First-principles data

Within r2SCAN, tetragonal BaUON₂ (P4/mmm, tetragonal) is found to have a mean atomic volume of 16 Å3/atom. Within r2SCAN, monoclinic CuScSeS (C2/m, monoclinic) is found to have a conduction-band effective mass of 1.10 m_e.